Simulation summary

Crystal  Space group  System  Method  Remark  Result
LiAg<sub>2</sub>Al intermetallic  Fm-3m, No. 225  relaxed using the r2SCAN functional  r2SCAN + Boltzmann transport with a constant mean free path  this method missed its lab check  low-field Hall coefficient R<sub>0</sub> at T = 295 K 0.605 ×10⁻¹⁰ m³/C
single Sn adatom on a free-standing pristine GaS monolayer  -  -  r2SCAN+rVV10  this method missed its lab check  binding energy at the global-minimum site with respect to the free atom, positive if bound 0.82 eV; ΔE<sub>TS</sub> for atom permeation, referenced to the gas-phase atom 1.15 eV; energy relative to bulk Sn at its deepest site 2.57 eV; formation energy of the pass-through transition state, referenced to bulk Sn 4.54 eV
H–Si(111) (one Si–H bond per top-layer atom)  -  O atom (bonded to Ru; one of 2 alike) of intact adsorbed RuO4, surface concentration Γ = 0.87 nm⁻²  r2SCAN on r2SCAN+rVV10 geometries  at best metastable, as a reacted form is lower; a bond of the surface opens  Bader effective charge of oxygen in the ground state -0.61 e
Ru(0001)-p(2×2)-O (θ = 1/4, hcp sites)  -  O atom (bonded to C, and to Ru of the surface; one of 3 alike) of intact adsorbed W(CO)6, surface concentration Γ = 0.99 nm⁻²  r2SCAN on r2SCAN+rVV10 geometries  at best metastable, as a reacted form is lower  Bader effective charge of oxygen in the ground state -1.11 e; q<sub>Bader</sub>(O) with the core hole (hole charge included) -0.74 e; Bader electron gain ΔN of the adsorbate in response to core ionization (overestimates the transferred charge) 0.86
the reaction Ir(EtCp)(cod)* → Ir(cyclo[CCH2CH2CHCHCH2CH2CH])(EtCp)* + H* on Ir(111) precovered with 1.2 (EtCp) per nm²  -  1.61 nm² cell, cod: 1,5-cyclooctadiene  rev-vdW-DF2  this method missed its lab check on clean surfaces' barriers  barrier height from the adsorbed reactant to the transition state 0.67 eV
gaseous SiH3(CF3)  -  name: (trifluoromethyl)silane  ωB97M-V//ωB97X-D3(BJ)  not checked against measurements; the ion is at best metastable  adiabatic IP 10.82 eV; anion VDE 1.31 eV
tantalum nitride  Fm-3m, No. 225  C randomly substituted for N, 6% of N sites, equivalent to 2.9 per 100 total lattice sites  DFT-PBEsol  the perfect host distorts too  shortest C–C distance 3.06 Å; minimum C–N nearest-neighbor distance 2.90 Å; minimum C–Ta nearest-neighbor distance 2.13 Å; shortest N–N distance 2.79 Å; minimum N–Ta nearest-neighbor distance 2.12 Å; shortest Ta–Ta distance 2.78 Å
HfO2  Pca21  N on O's site next to a vacancy of O, in its lowest form at each charge  DD-r2SCAN  not checked against measurements  Ω<sub>rel</sub> for q = -1 with E<sub>F</sub> at the valence-band maximum 0.8 Å^3; V<sub>rel</sub> (q = -1, E<sub>F</sub> = CBM) -1.1 Å^3; formation energy shift per percent of tensile biaxial (001) strain, q = -1, at E<sub>F</sub> = E<sub>V</sub> -43 meV/%; dE_f/dε (uniaxial stress ∥ [100], tensile ε > 0, q = -1, E<sub>F</sub> = E<sub>VBM</sub>) 12 meV/%